| Compound | System | Method | Result |
|---|---|---|---|
| α-cristobalite SiO2(101) with 4.9 single silanols per nm² | band of the Si-O stretch of OH bonded to Hf and Si (mixed with the torsion of OH bonded to Si; 2 modes per cell) at the reacting site before the step Hf-O-H* + SiCl4 → Hf-O-SiCl3* + HCl (earlier: HfCl4 binds at O-H and loses Cl as HCl, then H2O replaces the grafted group's Cl with OH, releasing HCl (three times)), 1.6 nm² cell | r2SCAN+rVV10 | average length of the stretching bonds 1.668 angstrom; longitudinal Cartesian force constant between the bonded atoms 19.9 eV/Å²; weight of the assigned motion in the band 47 % |
| Si(100)-(2×1):H,NH2 (one of each per dimer, NH2 at the same end of every dimer in a row) | band of the Si-N stretch of NH2 bonded to Si (4 modes per cell) at the reacting site before the step N-H* + HfCl4 → N-HfCl3* + HCl, simulation cell of 1.2 nm² | rev-vdW-DF2 | average length of the stretching bonds 1.758 angstrom |